reaction SiHCl3* → SiCl3* + H* on Si-terminated NbSi2(10-12) precovered with 3.9 N(CH3)2 per nm², lateral cell area: 1.53 nm² by harmonic transition-state theory on RPBE//rev-vdW-DF2 (remark: the surface itself rearranges; the barrier may be too low, as DFT didn't follow the whole path; may be too fast, as any rise to the separated fragments isn't counted) -> log10(reaction probability per collision from the gas) at 300 °C, site blocking by the layer ignored -17.6
hexagonal La2O3, clean (0001) surface, ordered monolayer of the phosphonic acid C8H19O3P (R-PO(OH)2 → RPO3H* + H*, R = octyl, H* on a surface anion), areal density 4.99 nm⁻², 2-molecule supercell by r2SCAN+rVV10 on rev-vdW-DF2 geometries (remark: this kind of calculation missed its lab check; such changes were mostly too negative; protons moved, so the layer isn't quite the equation's product; includes a rearrangement of the surface) -> work function shift ΔΦ on coating (vacuum-level step, excluding band bending) -0.02 eV
hydroxylated α-cristobalite SiO2(101) (single silanols, 4.9 OH/nm²), band of the Si-O stretch of OH bonded to Hf and Si (mixed with the torsion of OH bonded to Si; 2 modes per cell) at the reacting site before the step Hf-O-H* + ZnEt2 → Hf-O-ZnEt* + C2H6 (earlier: HfCl4 binds at O-H and loses Cl as HCl, then H2O replaces the grafted group's Cl with OH, releasing HCl (three times)), A_cell = 1.6 nm² by rev-vdW-DF2 -> mean length of the bonds involved in the stretch 1.682 Å
regular Si-O bond near the interface of HfO2/nitrided SiO2 on Si(001), 1.4 Å into the amorphous SiO2 from interface 2, the first interface of SiO2 with HfO2, total charge 0, reaction: Si-O + H2O → Si-OH + H-O by DFT (r2SCAN) (remark: one path at one site in one model; the reactants have a lower arrangement; not checked against measurements) -> IS energy referenced to the separated reactants, neutral site and gas-phase H2O -0.25 eV